{"compound": "gas-phase reaction AlH2I → AlH + HI", "method": "transition-state theory on ωB97M-V", "remark": "not checked against measurements", "decadic logarithm of k∞ in s⁻¹ at a temperature of 200 °C": -15.0, "decadic logarithm of k∞ in s⁻¹ at a temperature of 300 °C": -10.0, "decadic logarithm of k∞ in s⁻¹ at a temperature of 400 °C": -6.4}
{"compound": "gas-phase reaction S(OiPr)2 → SH(OiPr) + Me2CO", "method": "transition-state theory on ωB97M(2)//PBE0-D3(BJ)", "remark": "not checked against measurements", "decadic logarithm of k∞ in s⁻¹ at a temperature of 200 °C": -10.8, "decadic logarithm of k∞ in s⁻¹ at a temperature of 300 °C": -6.5, "decadic logarithm of k∞ in s⁻¹ at a temperature of 400 °C": -3.5}